First-principles data

| Crystal | Case | Theory | Remark | Onset energy of the oxygen K-edge NEXAFS spectrum at the 0.25 Mb level [eV] | Centroid energy of the O K-edge absorption spectrum between 528 and 548 eV [eV] | Position of the 1st of 3 absorption peaks at the O K edge [eV] | O K-edge absorption peak energy (2nd of 3 peaks) [eV] | hν at O K-edge XAS peak 3 of 3 [eV] |
|---|---|---|---|---|---|---|---|---|
| a-InGaZnO4 model prepared by cooling at 270 K/ps | O atom (of a hydroxyl; neighbours In at 2.12 Å (which has 5 O), Zn at 2.17 Å (5 O), In at 2.37 Å (6 O); H at 0.973 Å; 0.97 Å from the defect) at interstitial H (charge +1; as a hydroxyl; nearest metals Ga at 2.6 Å, Zn at 2.7 Å, In at 2.7 Å, In at 3.0 Å and In at 3.0 Å), 1 eV broadening, energy scale calibrated to ZnO's measured peak | r2SCAN with half a core hole | such values missed their lab check; a learned potential made the glass; includes a lasting rearrangement of the glass | 532.97 | 539.97 | 535.1 | 538.2 | 545.8 |